| crystal | space group | functional | density of states N(E) averaged over approximately EF ± 0.4 eV [states/eV per atom] |
|---|---|---|---|
| BiAlS2 | C2/c, monoclinic | SCAN+rVV10 | 0.101 |